Calculated properties

intermetallic Y2ScMg in P4mm by HSEsol => electronic DOS in a window of about ±0.2 eV centered on the Fermi energy 0.977 states/eV per atom, mean Fermi speed 2.526 10⁵ m/s